{"formula": "reaction 6 Al(CH3CH(CH2)CH3)3(g) + Ru(CO)5(g) → RuAl6(s) + 9 CH3CH(CH3)CH3(g) + 9 CH3C(CH2)CH3(g) + 5 CO(g)", "xc": "r2SCAN+rVV10//rev-vdW-DF2", "remark": "this method missed its lab check, putting depositions too far uphill", "ΔE_rxn (electronic) [eV]": 1.33, "free energy change of the reaction at 200 °C, 1 bar of each gas [eV]": -10.64, "free energy change of the reaction at 300 °C, 1 bar of each gas [eV]": -12.97, "free energy change of the reaction at 400 °C, 1 bar of each gas [eV]": -15.26}
{"formula": "aqueous-phase oxidation of Si(SiH3)F2-SiH3 (a model cluster for silicon) by ClO⁻ at the Si-Si bond", "case": "explicit solvation by 3 extra waters, 1 molar etchant, oxidation in more than one elementary step", "xc": "LC-ωPBE-D3(BJ)/SMD//B3LYP-D4", "remark": "this method missed its lab check; rough, as its top isn't a saddle", "Δ‡G at 25 °C (greatest increase from the reactants or any preceding local minimum, counting those off the path) [kJ/mol]": 47.8, "lg(k/s⁻¹) per bond from Eyring theory at 25 °C and c(etchant) = 1 mol/L": 4.4}
{"formula": "monoclinic (P21/c) ZrO2 with Ge on 6.25% of the cation sites", "case": "clamped to the polar phase's (111) plane at -2% biaxial strain, in its own lowest orientation, one quasi-random Zr30Ge2O64 cell", "xc": "HSE06 on r2SCAN+rVV10 geometries", "remark": "not checked against measurements; the monoclinic phase is strongly distorted", "theoretical band-gap energy (counting any defect levels) [eV]": 5.62}
{"formula": "clean Ru(0001) surface", "case": "inhibitor layer of dichlorodimethylsilane (bound by SiMe2Cl2 → SiC2H5Cl2* + ½ H2), 1.57 nm² supercell", "xc": "optB88-vdW//r2SCAN+rVV10", "remark": "r2SCAN+rVV10 missed its lab check on layers' densities and losses", "incremental reaction energy per molecule from 0 to 0.6 molecules per nm² [eV]": -0.61}
{"formula": "Ge(100)-(2×1), with one H on each dimer atom", "case": "etch step (*Ge)2(*GeH)GeF + H2O(g) → (*Ge)2GeF(OH) + *GeH2 (H2O breaking the Ge-Ge dimer bond), 1.28 nm² cell", "xc": "HSE06-D3(BJ)//r2SCAN+rVV10 with a ωB97M-V cluster correction", "remark": "not checked against measurements", "pre-reaction adsorption energy (negative = favorable) [eV]": -0.35, "reaction energy from separated reactants to product [eV]": -0.30}
{"formula": "CH3NCH2* → CH2NCH2* + H* on the Si-terminated tetragonal WSi2(112) surface", "xc": "rev-vdW-DF2", "C-H bond length in the transition state (breaking bond) [Å]": 1.60, "magnitude of the imaginary vibrational wavenumber at the saddle point, slab kept rigid [1/cm]": 677, "net charge on the adsorbate at the saddle point (Bader partitioning) [e]": -1.35, "zero-point energy correction to the forward activation energy [eV]": -0.15}
{"formula": "Ru80P20 as a non-crystalline solid", "case": "generated by the melt-quench method, ionic motion neglected", "xc": "r2SCAN + Kubo-Greenwood on PBEsol geometries", "remark": "this method missed its lab check on glasses; a learned potential made the glass", "ρ_res [μΩ-cm]": 129}
{"formula": "orthorhombic HfO2 (space group Pbca, antipolar)", "case": "coherent with the (101) plane of the polar phase at +1% biaxial strain, in its own most stable orientation", "xc": "HSE06 on r2SCAN+rVV10 geometries", "remark": "not checked against measurements", "energy relative to the polar orthorhombic Pca2_1 film [meV per formula unit]": -10.0}
{"formula": "W", "sg": "Pm-3n", "case": "F migration by the interstitial mechanism, under 1 bar each of HF and H2, as if the solution stayed dilute and no compound formed", "xc": "PBEsol + harmonic transition-state theory on rescaled r2SCAN geometries and vibrations", "remark": "not checked against measurements", "log₁₀ of the permeability Φ (atoms m⁻¹ s⁻¹) at 100 °C": -55.9, "log₁₀ of the permeability Φ (atoms m⁻¹ s⁻¹) at 400 °C": -23.3, "log₁₀ of the permeability Φ (atoms m⁻¹ s⁻¹) at 800 °C": -8.1}
{"formula": "GaN", "case": "antisite Ga on the N sublattice, charge +4, atom: N with 5 Ga at 1.97 to 2.13 Å, 2.1 Å from the defect", "xc": "PBEsol ΔSCF on r2SCAN geometries", "remark": "such values missed their lab check", "ΔBE(N 1s) vs. defect-free bulk [eV]": 1.96}
{"formula": "gaseous MoCl5(SH)", "case": "name: pentachloro(sulfanyl)molybdenum", "xc": "r2SCAN-D4//ωB97X-D3(BJ)", "remark": "not checked against measurements", "vertical IP [eV]": 9.86, "adiabatic ionization potential with rearrangement of the cation [eV]": 8.09, "electron affinity at the fixed neutral geometry [eV]": 3.77, "adiabatic electron affinity (EA_a) [eV]": 4.33, "first VDE of the corresponding monoanion [eV]": 4.32}
{"formula": "GeS2 with an amorphous structure", "case": "reaction Ge-S + H2O → Ge-OH + H-S of one molecule with one Ge-S bond, representative scissile bond of 2.22 Å, attacked Ge center 4-fold coordinated by S, departing S 2-fold by Ge with a bond angle of 100°", "xc": "PBE0-D3(BJ) on r2SCAN+rVV10 geometries", "remark": "not checked against measurements; a learned potential made the glass", "energy of the unreacted molecule adjacent to the bond vs. the isolated molecule and guest-free glass [eV]": -0.28}
{"formula": "gaseous BHEt2", "case": "name: diethylborane", "xc": "binary-encounter-Bethe (BEB) theory on Hartree-Fock orbitals with an ωB97M-V threshold", "remark": "not checked against measurements", "total electron-impact ionization cross section at 100 eV [Å²]": 13.0, "total electron-impact ionization cross section at 200 eV [Å²]": 10.2, "total electron-impact ionization cross section at 500 eV [Å²]": 5.93, "total electron-impact ionization cross section at 1000 eV [Å²]": 3.58}
{"formula": "2H-WS2", "sg": "P63/mmc", "case": "K on W's site", "xc": "HSE", "highest stable charge state [e]": 0.00}
{"formula": "gas-phase reaction SnMe3(NMe2) → SnMe2(NMe2) + Me", "xc": "a collision-limit estimate on ωB97M(2)//PBE0-D3(BJ)", "remark": "not checked against measurements", "log₁₀ of the upper-bound high-pressure-limit rate coefficient in s⁻¹ at 200 °C": -12.9, "log₁₀ of the upper-bound high-pressure-limit rate coefficient in s⁻¹ at 300 °C": -7.5, "log₁₀ of the upper-bound high-pressure-limit rate coefficient in s⁻¹ at 400 °C": -3.6}
{"formula": "niobium film strained to the in-plane lattice constant of monolayer WSe2", "case": "3-layer film", "xc": "r2SCAN+rVV10", "surface work function [eV]": 4.13, "shortest distance between the first layer and substrate Se atoms [Å]": 2.61, "Bader charge q per atom, first atomic layer [e]": 0.49, "absolute Hirshfeld spin moment per atom of the top layer [Bohr magnetons]": 0.62, "top-layer εd relative to EF [eV]": 0.91}
{"formula": "cubic Mo", "sg": "Im-3m", "case": "Rh dissolved", "xc": "optB86b-vdW on r2SCAN geometries", "remark": "the same calculation in r2SCAN missed its lab check on differences between solutes", "equilibrium vacancy-mechanism diffusion activation energy Q, measured from its lowest-energy site [eV]": 3.56}
{"formula": "Sr-site-substituted SrTiO3 in the perovskite structure (4 Ba per 8 f.u.)", "case": "one quasi-random cell, (111) film at +2% biaxial strain, space group Cc, pseudocubic axes a ≤ b ≤ c", "xc": "GGA-PBEsol", "remark": "not checked against measurements; for one orientation of the dopants; omits the quantum motion that keeps real SrTiO3 non-polar; includes local shifts around the defects", "average a-axis polar displacement of titanium atoms [Å]": 0.119, "average polar displacement of Ti along b [Å]": 0.107, "c component of the average Ti polar displacement [Å]": 0.107}
{"formula": "reaction cyclo[CH(SiCl2)CHCHCHCH]* → (Cp)* + SiCl2* on Sc/Si-terminated ScSi(010) (axes c < a < b)", "xc": "optB88-vdW//rev-vdW-DF2", "remark": "not checked against measurements; the program warned about an electronic state", "surface reaction energy ΔE, each adsorbate in its own cell [eV]": -1.21}
{"formula": "gaseous Rh(Me-amd)⁺", "case": "doublet, cation of: (N,N'-dimethylacetamidinato)rhodium", "xc": "ωB97X-D3(BJ)", "length of the shortest bond between central Rh and ligand N [Å]": 1.929, "maximum Rh–N distance (central atom to ligand) [Å]": 1.952, "N–Rh–N angle [°]": 66}
{"formula": "gas-phase reaction Zr(NMe2)3(NEtMe) → Zr(NHMe)(NMe2)3 + C2H4", "xc": "PBE0-D3(BJ)", "remark": "not checked against measurements", "Δ‡H at 298 K (one step) [kJ/mol]": 266.7, "single-step entropy of activation, ΔS‡, at 298 K and 1 bar [J/(mol K)]": -1}
{"formula": "a-In–Ga–Zn–O with cation ratio In:Ga:Zn = 2:1:1", "case": "Zn atom (bonded to 4 O; 3.00 Å from the defect) at an O vacancy (charge 0; the missing O was bonded to 1 Ga and 2 Zn; nearest metals Ga at 1.6 Å, Zn at 1.6 Å, Zn at 2.8 Å, Zn at 3.0 Å and Zn at 3.3 Å)", "xc": "LAK on r2SCAN geometries", "remark": "such values missed their lab check; a learned potential made the glass", "⁶⁷Zn quadrupole coupling C_Q (eQV_zz/h) [MHz]": -20.3}
{"formula": "H interstitial (H_i) near the interface, m-HfO2(001) on a-SiO2", "case": "3.4 Å into the amorphous SiO2 from interface 2, bonded to 1 O at charge +1, bonded to 1 Si at charge -1, Fermi level at the VBM of monoclinic HfO2, against H2 molecules", "xc": "HSE", "remark": "one site in one model; not checked against measurements", "ΔEf, charge state 0 [eV]": 2.46, "ΔEf, charge state -1 [eV]": 5.06}
{"formula": "surface vacancy on fcc Al(210)", "case": "ideal truncation of the bulk crystal", "xc": "r2SCAN + transition-state theory with r2SCAN vibrations", "remark": "this method missed its lab check on pure metals' adatoms; this ideal face wouldn't be stable in equilibrium", "log10 D_defect (cm²/s) at 300 °C, ⊥ [001]": -8.1}